First-principles data

Q: What does DFT-PBEsol give for NbTaIn₂O₈ (#3) ((010) plane strained biaxially by +0.75%)?
A: The cell volume per atom is 12.1 Å^3/atom.